Calculated properties

Formula  Space group  Theory  Remark  Total magnetic moment per atom [μB/atom]
zinc diphosphide  C2/c, monoclinic  r2SCAN+rVV10  -  0.00
Pb3GeTe4  Pm-3m  r2SCAN+rVV10  -  0.00
CaMgS2  R-3m, rhombohedral  HSE06  -  0.00
La5In3  I4/mcm  r2SCAN+rVV10  -  0.12
Ba6AgP2  P-31m, trigonal  r2SCAN  the magnetic order is undecided  0.09
CeNi2GeN  Cmcm, orthorhombic  r2SCAN  -  0.00
Ba2GeN  Pnma  r2SCAN+rVV10  the magnetic order is undecided  0.10
MgHf2N3  Pnma, orthorhombic  r2SCAN+rVV10  -  0.00
Ca3Zn3Te2O12  Ia-3d  r2SCAN+rVV10  -  0.00
MgZr3N  Pm-3m, cubic  revTPSS  -  0.00
barium uranate(IV)  Pnma, orthorhombic  r2SCAN+rVV10  the magnetic order is undecided  0.40
Mg2HgTe3  Cc, monoclinic  HSE06+D3  -  0.00